1. hexagonal sodium antimonide, +1% biaxial strain in the (0001) plane: rSCAN orientationally averaged effective hole mass (harmonic average) 0.303 m_e, strain energy 1.017 meV atom⁻¹, avg. in-plane stress (+ = tension) 0.551 GPa
2. antifluorite lithium selenide: PBEsol+SOC orientationally averaged effective hole mass (harmonic average) 0.536 m_e
3. zinc-blende ZnS, +1.6% biaxial strain in the (001) plane: r²SCAN orientationally averaged effective hole mass (harmonic average) 0.397 m_e, strain energy 2.677 meV atom⁻¹, avg. in-plane stress (+ = tension) 1.387 GPa [observed: unstrained ZnS (zincblende, F-43m): hole mass = 0.59 m_e (300 K)]
4. sphalerite zinc selenide, +2.25% biaxial strain in the (001) plane: PW91 orientationally averaged effective hole mass (harmonic average) 0.201 m_e, strain energy 5.063 meV atom⁻¹, avg. in-plane stress (+ = tension) 1.558 GPa [observed: unstrained ZnSe (zincblende, F-43m): hole mass = 0.6 m_e]